Computed values

crystal; case; functional; remark; frozen-atom removal energy (to take neutral F far away with every atom frozen) [eV]
fluorinated monoclinic HfO2(001), with 7.6 bridging F per nm², then modified (added HF: 0.9 per nm²); recoil ejection of F from the surface, kick along the outward normal to the F atom, which has 1 F-Hf bond to the surface and is outermost, 1.06 nm² cell at 0 K; RPBE on r²SCAN geometries; not checked against measurements; 6.90